{"compound": "MnZn", "space_group": "Fd-3m, no. 227", "method": "r2SCAN", "theoretical density [g/cm^3]": 7.18, "signed distance to the hull of all other phases (positive above) [meV per atom]": 12, "energy of cohesion [eV atom⁻¹]": 2.45, "total density of states (TDOS) at EF [per eV per atom]": 0.46}
{"compound": "MoNb8Se", "space_group": "C2/m, no. 12", "method": "r²SCAN+rVV10", "theoretical density [g/cm^3]": 8.69, "signed distance to the hull of all other phases (positive above) [meV per atom]": 66, "energy of cohesion [eV atom⁻¹]": 6.43, "total density of states (TDOS) at EF [per eV per atom]": 0.91}
{"compound": "Ca2O8Zr3", "space_group": "P21, no. 4", "method": "r2SCAN", "theoretical density [g/cm^3]": 4.72, "signed distance to the hull of all other phases (positive above) [meV per atom]": 42, "energy of cohesion [eV atom⁻¹]": 6.97}
{"compound": "B4HoW", "space_group": "Cmmm, no. 65", "method": "PBE", "theoretical density [g/cm^3]": 10.27, "signed distance to the hull of all other phases (positive above) [meV per atom]": 7, "total density of states (TDOS) at EF [per eV per atom]": 0.06}
{"compound": "KO2PdRb", "space_group": "Imm2, no. 44", "method": "r²SCAN+rVV10", "theoretical density [g/cm^3]": 5.23, "signed distance to the hull of all other phases (positive above) [meV per atom]": 8, "energy of cohesion [eV atom⁻¹]": 3.57}
{"compound": "K2NaAlH6", "space_group": "Fm-3m", "method": "r2SCAN", "theoretical density [g/cm^3]": 1.71, "signed distance to the hull of all other phases (positive above) [meV per atom]": -31, "energy of cohesion [eV atom⁻¹]": 2.38}
{"compound": "Al3B4LaO12", "space_group": "R32, no. 155", "method": "r2SCAN", "theoretical density [g/cm^3]": 4.06, "signed distance to the hull of all other phases (positive above) [meV per atom]": -3, "energy of cohesion [eV atom⁻¹]": 6.74}
{"compound": "Cs2O2Pb", "space_group": "P-1, no. 2", "method": "r²SCAN+rVV10", "theoretical density [g/cm^3]": 6.04, "signed distance to the hull of all other phases (positive above) [meV per atom]": -15, "energy of cohesion [eV atom⁻¹]": 3.48}
{"compound": "Li7MgN3", "space_group": "R-3m", "method": "r2SCAN", "theoretical density [g/cm^3]": 1.93, "signed distance to the hull of all other phases (positive above) [meV per atom]": 13, "energy of cohesion [eV atom⁻¹]": 2.99}
{"compound": "AlCoFeTi", "space_group": "F-43m, no. 216", "method": "r2SCAN", "theoretical density [g/cm^3]": 6.59, "signed distance to the hull of all other phases (positive above) [meV per atom]": -21, "energy of cohesion [eV atom⁻¹]": 4.88}
{"compound": "CuS2Ta", "space_group": "P63mc, no. 186", "method": "r²SCAN+rVV10", "theoretical density [g/cm^3]": 8.00, "signed distance to the hull of all other phases (positive above) [meV per atom]": 47, "energy of cohesion [eV atom⁻¹]": 5.58, "total density of states (TDOS) at EF [per eV per atom]": 0.02}
{"compound": "A-type Nd2O3", "method": "r²SCAN+rVV10", "theoretical density [g/cm^3]": 7.29, "signed distance to the hull of all other phases (positive above) [meV per atom]": -457, "measured": "density 7.28 g/cm³ (hexagonal)"}
{"compound": "Fe2N3Sr", "space_group": "P21/c, no. 14", "method": "r2SCAN", "theoretical density [g/cm^3]": 4.47, "signed distance to the hull of all other phases (positive above) [meV per atom]": 126, "energy of cohesion [eV atom⁻¹]": 4.57}
{"compound": "GaO4Sb", "space_group": "I41md, no. 109", "method": "r²SCAN+rVV10", "theoretical density [g/cm^3]": 6.62, "signed distance to the hull of all other phases (positive above) [meV per atom]": -106, "energy of cohesion [eV atom⁻¹]": 4.74, "measured": "GaO4Sb (tetragonal, P42/mnm): density 6.57 g/cm³ (powder, from lattice parameters, X-ray density)"}
{"compound": "FeSb5Zr3", "space_group": "P63/mcm, no. 193", "method": "r2SCAN", "theoretical density [g/cm^3]": 7.73, "signed distance to the hull of all other phases (positive above) [meV per atom]": 297, "energy of cohesion [eV atom⁻¹]": 4.14, "total density of states (TDOS) at EF [per eV per atom]": 0.60}
{"compound": "Na2PbPd", "space_group": "F-43m, no. 216", "method": "PBE", "theoretical density [g/cm^3]": 6.74, "energy of cohesion [eV atom⁻¹]": 2.38, "total density of states (TDOS) at EF [per eV per atom]": 0.46}